Computed values

With RPBE ΔSCF on r2SCAN+rVV10 geometries, we obtain for an N atom (bonded to 2 H and N, and to Ir of the surface) of intact adsorbed N2H4 on Ir(111)-(2×2)-O (θ = 1/4, fcc sites) (coverage 0.98 per nm²) (remark: not checked against measurements) a N 1s binding energy shift with respect to N bound to 2 H and another N in gaseous N$_{2}$H$_{4}$ (adsorbate-free surface's work function added) of 0.19 eV.
With PBEsol ΔSCF on r2SCAN+rVV10 geometries, we obtain for an N atom (in C6H18N3Zr; bonded to 2 C and Zr; one of 3 alike) of the adsorbed product of the step O-H* + Zr(NMe2)4 → O-Zr(NMe2)3* + HNMe2 on (101) surface of α-cristobalite SiO$_{2}$ with a single-silanol density of 4.9 nm⁻² (coverage 0.61 per nm²) (remark: not checked against measurements; the product may have lower forms) a binding-energy shift of the N 1s photoelectron peak relative to the N site bonded to 2 C and Zr in the gas-phase TDMAZ precursor of 0.29 eV.
Calculations on an N atom (bonded to 2 C and Zr; one of 2 alike) of intact adsorbed Zr(NMe2)4 on hydroxyl-covered monoclinic HfO$_{2}$($\bar{1}$11) with OH densities of 2.3 nm⁻² (terminal) and 2.3 nm⁻² (bridging) (coverage 0.76 per nm²) with HSE06 ΔSCF on r2SCAN+rVV10 geometries (remark: not checked against measurements; at best metastable, as a reacted form is lower) yield a binding-energy shift of the N 1s photoelectron peak relative to the N site bonded to 2 C and Zr in the gas-phase TDMAZ precursor of -0.17 eV.
With PBEsol ΔSCF on r2SCAN+rVV10 geometries, we obtain for an N atom (in C2H7N, which has no bond to the surface; bonded to H and 2 C) of reacted Sn(NMe2)4 (split into C6H18N3Sn (on Ru) and C2H7N (with H from the slab, with no bond to the surface)) on H_fcc/Ru(0001) at θ_H = 1 (coverage 0.99 per nm²) (remark: not checked against measurements; other products may be lower; a charge-transfer final state, so the main line may lie higher) a ΔBE(N 1s) relative to N bound to 2 C and Sn in TDMASn vapor after adding the pre-adsorption work function φ of 0.29 eV.
Calculations on an N atom (in H7NSi3; bonded to 3 Si, and to Si of the surface) of reacted trisilylamine (split into H7NSi3 (on Co and Si), H (on Co) and H (on Co and Si)) on clean CoSi$_{2}$(111) surface with Si–Co–Si trilayer termination (coverage 0.91 per nm²) with PBEsol ΔSCF on r2SCAN+rVV10 geometries (remark: not checked against measurements; other products may be lower) yield a ΔE$_{B}$(N 1s) relative to N bound to 3 Si in SiH$_{3}$(NSi$_{2}$H$_{6}$)(g), with the adsorbate-free work function φ added to the Fermi-referenced E$_{B}$ of -0.66 eV.
With PBEsol ΔSCF on r2SCAN geometries, we obtain for Ca on Ga's site in wurtzite GaN (P63mc) (charge -1, atom: N with 3 Ga at 1.88 to 1.89 Å and 1 Ca at 2.22 Å, 2.2 Å from the defect) (remark: such values missed their lab check) a ΔE$_{B}$(N 1s) relative to the perfect crystal of -1.26 eV.
Calculations on an N atom (in H3N2; bonded to H and N, and to 2 Mo of the surface) of the adsorbed product of the step N2H4 → NHNH2* + H* (N2H4 dissociates at a bond to H) on Mo(110), with half a layer of O in threefold hollows (2×1) (coverage 0.89 per nm²) with r2SCAN ΔSCF on r2SCAN+rVV10 geometries (remark: not checked against measurements; the product may have lower forms) yield a N 1s binding energy shift with respect to N bound to 2 H and another N in gaseous N$_{2}$H$_{4}$ (adsorbate-free surface's work function added) of -1.67 eV, an initial-state part of the N 1s XPS chemical shift relative to nitrogen with 2 H and one N as bonded neighbors in N$_{2}$H$_{4}$ vapor (work function of the surface before adsorption added) of 2.31 eV and a final-state term of the N 1s CLS (ref. N bound to 2 H and N in N$_{2}$H$_{4}$ gas, adsorbate-free surface WF added) of -3.98 eV.
With PBEsol ΔSCF on r2SCAN geometries, we obtain for O on N's site in wurtzite AlN (P63mc) (charge +1, atom: N with 4 Al at 1.87 to 1.91 Å, 3.1 Å from the defect) (remark: such values missed their lab check) a ΔE$_{B}$(N 1s) relative to the perfect crystal of 0.59 eV.
With r2SCAN ΔSCF on r2SCAN+rVV10 geometries, we obtain for an N atom (bonded to 2 C) of intact adsorbed 1,2,4-triazole on a-Al$_{2}$O$_{3}$ functionalized with OH at 7.2 groups/nm² (coverage 0.90 per nm²) (remark: not checked against measurements; one small patch, and a learned potential made the glass; the surface is metastable, as it has a lower form) a core-level N 1s binding-energy shift (relative to N bonded to 2 C in gaseous triazole) of -0.15 eV, an initial-state part of the N 1s shift (relative to N bonded to 2 C in gaseous triazole) of 0.73 eV and a final-state (screening) part of the N 1s shift (relative to N bonded to 2 C in gaseous triazole) of -0.88 eV.
With r2SCAN ΔSCF on r2SCAN+rVV10 geometries, we obtain for an N atom (bonded to 2 C and Hf, and to In of the surface) of intact adsorbed Hf(NMe2)4 on bare a-InGaZnO$_{4}$ (coverage 0.86 per nm²) (remark: not checked against measurements; one small patch, and a learned potential made the glass; partly dissociated, with a bond stretched by over 18%) a N 1s XPS chemical shift vs. N bonded to 2 C and one Hf in gaseous tetrakis(dimethylamido)hafnium of 0.93 eV, an initial-state (IS) shift of the N 1s core-electron binding energy from that of N attached to 2 C and Hf in gaseous Hf[N(CH₃)₂]₄ of 2.11 eV and a N 1s binding-energy shift due to final-state effects, relative to nitrogen bonded to 2 C and Hf in gaseous tetrakis(dimethylamido)hafnium of -1.18 eV.
Calculations on an N atom (bonded to 2 C and Hf, and to Si of the surface) of intact adsorbed Hf(NMe2)4 on amorphous Si3N4 with 4.3 NH2 and 4.3 NH per nm² (coverage 0.86 per nm²) with HSE06 ΔSCF on r2SCAN+rVV10 geometries (remark: not checked against measurements; one small patch, and a learned potential made the glass; the surface is metastable, as it has a lower form; a bond of the surface opens) yield a N 1s XPS chemical shift vs. N bonded to 2 C and one Hf in gaseous tetrakis(dimethylamido)hafnium of 0.67 eV.
Calculations on an N atom (in N2; bonded to N, and to Ti of the surface) of reacted N2O (split into N2 (on Ti) and O (on Ti)) on clean TiN(100) surface (coverage 0.86 per nm²) with r2SCAN ΔSCF on r2SCAN+rVV10 geometries (remark: not checked against measurements; other products may be lower) yield a core-level N 1s binding-energy shift (relative to N bonded to N and O in gaseous N2O, after adding the adsorbate-free surface's work function) of -9.49 eV, an initial-state part of the N 1s shift (relative to N bonded to N and O in gaseous N2O, after adding the adsorbate-free surface's work function) of -3.99 eV and a final-state (screening) part of the N 1s shift (relative to N bonded to N and O in gaseous N2O, after adding the adsorbate-free surface's work function) of -5.50 eV.
With HSE06 ΔSCF, we obtain for an N atom (bonded to 3 Si at 1.71 to 1.79 Å; 3.1 Å from the defect's centre; 3.9 Å into the amorphous Si3N4 from the interface) at an N vacancy (charge +1; 5.8 Å into the amorphous Si3N4 from the interface) in a stack of SiO$_{2}$-covered Si$_{3}$N$_{4}$ (remark: atoms' shifts narrowly missed their lab check; one small model of the interface; atoms move off their sites; not converged with the cell's size) an E$_{B}$ − ⟨E$_{B}$⟩ for N 1s (average taken inside the amorphous Si$_{3}$N$_{4}$ without the defect) of -0.10 eV.
Calculations on an N atom (bonded to 3 Ga at 1.97 to 2.02 Å and 1 Al at 2.04 Å; 2.6 Å from the defect's centre; 0.7 Å into the Al0.25Ga0.75N from the interface at the N face (000-1) of Al0.25Ga0.75N) at an O vacancy (charge +2; 1.1 Å into the amorphous Al2O3 from the interface at the N face (000-1) of Al0.25Ga0.75N) in a stack of Al$_{0.25}$Ga$_{0.75}$N(0001)–Al$_{2}$O$_{3}$ interface structure with PBEsol ΔSCF on HSE06 geometries (remark: atoms' shifts narrowly missed their lab check; one small model of the interface; the glass has partly ordered; includes a wider rearrangement of the stack; not converged with the cell's size) yield a N 1s chemical shift relative to the same atom in the absence of the defect of 0.76 eV and an initial-state N 1s binding energy shift relative to the same atom in the defect-free structure of 0.89 eV.
With HSE06 ΔSCF on r2SCAN geometries, we obtain for N$_{i}$–Sb$_{Si}$ in Si (charge 0, atom: N with 3 Si at 1.71 to 1.79 Å, part of the defect) (remark: such values missed their lab check; one k-point can split like atoms by about 0.3 eV) a ΔE$_{B}$(N 1s) relative to N_Si (q = -1) of -0.63 eV.
With HSE06 ΔSCF on r2SCAN+rVV10 geometries, we obtain for an N atom (in C6H18HfN3; bonded to 2 C and Hf, and to Zr of the surface; one of 2 alike) of the adsorbed product of the step Hf(NMe2)4 → Hf(NMe2)3* + NMe2* on clean m-ZrO$_{2}$($\bar{1}$11) (coverage 0.75 per nm²) (remark: not checked against measurements; the product may have lower forms) a N 1s XPS chemical shift vs. N bonded to 2 C and one Hf in gaseous tetrakis(dimethylamido)hafnium of 0.10 eV.
Calculations on an N atom (bonded to 1 Si at 1.89 Å and 3 Ga at 1.92 to 2.06 Å; 3.0 Å from the defect's centre; 0.3 Å into the GaN from the interface at the N face (000-1) of GaN) at interstitial H (charge +1; 2.5 Å into the GaN from the interface at the N face (000-1) of GaN) in a stack of SiO$_{2}$ on polar-face GaN with PBEsol ΔSCF on HSE06 geometries (remark: atoms' shifts narrowly missed their lab check; one small model of the interface) yield a N 1s XPS chemical shift relative to the average binding energy inside defect-free GaN of 1.15 eV, an initial-state term of the N 1s XPS chemical shift, measured from the mean peak position within the GaN layer of the defect-free model of 1.02 eV and a final-state contribution to the N 1s binding-energy shift relative to the mean line inside defect-free GaN of 0.13 eV.
Calculations on an N atom (in C2H6N; bonded to 2 C, and to Ti of the surface; one of 2 alike) of reacted Sn(NMe2)4 (split into C2H6NSn (on Si and Ti), 2 × C2H6N (on Ti) and C2H6N (on Si)) on bare C54-TiSi2(001) (coverage 0.64 per nm²) with RPBE ΔSCF on r2SCAN+rVV10 geometries (remark: not checked against measurements; the thin slab distorts; the surface is metastable, as it has a lower form; other products may be lower) yield a ΔBE(N 1s) relative to N bound to 2 C and Sn in TDMASn vapor after adding the pre-adsorption work function φ of -1.78 eV.
Calculations on an N atom (bonded to 3 Si at 1.71 to 1.83 Å; 6.3 Å from the defect's centre; 5.7 Å into the amorphous Si3N4 from the interface at the metal face (0001) of Al0.25Ga0.75N) at interstitial H (charge +1; 1.5 Å into the amorphous Si3N4 from the interface at the metal face (0001) of Al0.25Ga0.75N) in a stack of Si$_{3}$N$_{4}$ on polar-face Al$_{0.25}$Ga$_{0.75}$N with r2SCAN ΔSCF on HSE06 geometries (remark: atoms' shifts narrowly missed their lab check; one small model of the interface) yield a N 1s chemical shift relative to the same atom in the absence of the defect of 0.21 eV.